| crystal | symmetry | system | functional | remark | result |
|---|---|---|---|---|---|
| CuAl2-type In2Ag | - | Fuchs–Sondheimer p = 0, no grain-boundary scattering, averaged over orientations | r²SCAN + a Boltzmann size-effect model | not checked against measurements; its bulk resistivity comes from a calculation that missed its lab check | thin-film resistivity at 295 K (5 nm thick) 22.3 μΩ cm; thin-film resistivity at 295 K (10 nm thick) 17.6 μΩ cm; thin-film resistivity at 295 K (20 nm thick) 15.1 μΩ cm; thin-film resistivity at 295 K (50 nm thick) 13.7 μΩ cm |
| SiCH3(a) → CH3(a) + Si(a) on the Ru(0001) facet | - | - | r²SCAN+rVV10//rev-vdW-DF2 | the same calculation in rev-vdW-DF2 missed its lab check | activation barrier from the adsorbed reactant 1.14 eV |
| unsupported 4-cation-layer HfO2 (110) slab cleaved from the tetragonal P42/nmc phase | - | clean slab with symmetry constraints, indexed to a 3.6 × 3.6 × 5.2 Å bulk cell | r²SCAN on r²SCAN+rVV10 geometries | not checked against measurements; keeps its phase only while its symmetry is held | surface energy (mean of both faces) 2.24 J/m²; energy relative to the bulk monoclinic (P21/c) phase 1055.7 meV per cation; magnitude of the difference between its faces' vacuum levels 0.00 eV |
| near-interface Si DB (three Si back bonds) with extra Cl in HfO2/Si(001) | - | 0.6 Å inside the Si from interface 1, where its top (001) surface meets HfO2 | HSE | one site in one model; shallow levels aren't counted; a lower structure may be missing | stable charge across the gap of Si 0.00 e |
| amorphous In-Ga-Zn-O (In:Ga:Zn = 2:3:1) | - | Ga atom (bonded to 5 O; 3.49 Å from the defect) at an O vacancy (charge 0; the missing O was bonded to 1 In and 2 Ga; nearest metals In at 1.4 Å, Ga at 2.0 Å, Ga at 2.5 Å, Zn at 3.5 Å and Ga at 3.5 Å) | LAK on r²SCAN geometries | such values missed their lab check; a learned potential made the glass | quadrupole coupling C_Q of ⁷¹Ga -21.0 MHz |
| non-crystalline SiO2 with 4.1 surface OH groups per square nanometer | - | reaction O-[C4H12NSi]* + MoF6 → O-MoF5* + [C4H12NSi]F at a full inhibitor layer of bis(dimethylamino)dimethylsilane (bound by SiMe2(NMe2)2 + H* → SiC4H12N* + C2H7N; 2.1 per nm²), less one molecule per cell,, surface cell area 1.45 nm² | r²SCAN+rVV10 | its electronic state is in doubt; one patch of a glass that a learned potential made; the reference layer relaxed to a lower form; the slab has a lower form | Bader charge of the reacting O atom at the transition state -1.52 e; Bader charge of the reacting Si atom at the transition state 3.09 e; Bader charge of the reacting Mo atom at the transition state 3.13 e; Bader charge of the reacting F atom at the transition state -0.74 e |
| the first intermediate in the aqueous cleavage of the Si-O bond of Si(OSiH3)2F-OSiH3 (a cluster model of SiO2) by two HF | - | 3 further explicit waters, etchant at 1 mol/L, its parts already together, associative path; at this point: adduct | ωB97M-V/SMD//B3LYP-D4 | - | Si-O Wiberg bond order (bond to the leaving group) 0.64; intrinsic atomic orbital charge on the central Si 1.94 e; intrinsic atomic orbital charge on the leaving O -0.98 e |
| gas-phase ion-pair formation e⁻ + InH3(PMe3) → InH3⁻ + PMe3⁺ + e⁻ | - | - | PBE0-D3(BJ)//ωB97X-D3(BJ) | not checked against measurements | thermochemical threshold energy at 0 K 7.93 eV |
| NiAl | Pm-3m | Cl on Ni's site | r²SCAN | - | relaxation volume (216-site supercell) 11.3 Å³; distance from the defect atom to the nearest Al atom 2.59 Å; Bader charge of the Cl defect atom -1.18 e |
| gas-phase oxidative addition of SiH2Cl2 to PtCl2(CO)2 to form PtH(SiHCl2)Cl2(CO)2 | - | - | ωB97X-D3(BJ) | - | Hirshfeld charge on the Pt in the first reactant 0.33 e; Si-H distance (reacting bond in the second reactant) 1.47 Å; Si-H Mayer bond order (reacting bond in the second reactant) 0.94; Hirshfeld charge on the Si in the second reactant 0.35 e |
| bare (111)-oriented aluminum surface | - | O atom (bonded to H and C, and to Al of the surface) of intact adsorbed acetic acid, surface concentration Γ = 0.91 nm⁻² | RPBE ΔSCF on r²SCAN+rVV10 geometries | its lab check passed, but had no case like this | core-level O 1s binding energy (from the Fermi level, calibrated to one measured line) 533.04 eV |
| W (110), bare | - | reaction AlMe3 → C3H8Al* + H* (by C-H scission; AlMe3 = trimethylaluminium) at a full inhibitor layer of acetic acid (bound by AcOH → C2H3O2* + ½ H2; 7.4 per nm²), surface cell area 1.48 nm² | optB88-vdW//r²SCAN+rVV10 | not checked against measurements; the inhibitors move aside, over an unknown barrier | transition-state energy (relative to the separated reactants) 2.59 eV; activation barrier (from the adsorbed state) 3.84 eV; shift of the transition-state energy by the inhibitor (inhibited less uninhibited surface, each at its best site) 3.81 eV; reaction energy (from the separated reactants to the adsorbed products) 2.31 eV |